monoclinic HfO2 (P21/c), Ti on Hf's site next to a vacancy of O, charge -2, spin 1, on the O site with 4 Hf at a mean 2.20 Å, about C1 symmetry, nucleus: O with 2 Hf at 1.98 to 2.04 Å and 1 Ti at 2.17 Å, 2.17 Å from the atom with the most spin; DD-PBE0 on HSE06 geometries; Fermi contact hyperfine coupling a_iso of ¹⁷O 2.46 MHz; A_dip(¹⁷O) (A∥ = A_iso + 2A_dip) -0.66 MHz; spin-up minus spin-down electron count in the atom's Voronoi cell 0.035 electrons
alpha-quartz SiO2 (P3221), As on Si's site next to interstitial F, charge +1, spin 1/2, about C1 symmetry, nucleus: O with 2 Si at 1.60 to 1.62 Å, 4.06 Å from the atom with the most spin; DFT-HSE06; Fermi contact hyperfine coupling a_iso of ¹⁷O -3.25 MHz; A_dip(¹⁷O) (A∥ = A_iso + 2A_dip) -3.56 MHz; quadrupolar coupling constant χ of oxygen-17 -5.24 MHz; nuclear quadrupole coupling asymmetry η 0.22; spin-up minus spin-down electron count in the atom's Voronoi cell 0.018 electrons; l = 0 projected spin population in the atom's PAW sphere 0.001 electrons